{"compound": "bixbyite In2O3", "space_group": "Ia-3", "system": "Mg on In's site next to Zn on In's site, charge -1, spin 1/2, on the In site with 6 O at a mean 2.18 Å and the In site with 6 O at a mean 2.19 Å, about C1 symmetry, nucleus: In with 6 O at 2.15 to 2.20 Å, 2.17 Å from the atom with the most spin", "method": "DD-PBE0 on HSE06 geometries", "remark": "this charge is never the stable one", "quadrupolar coupling constant CQ of ¹¹⁵In [MHz]": -124, "atomic spin population (Voronoi partitioning) [electrons]": -0.008}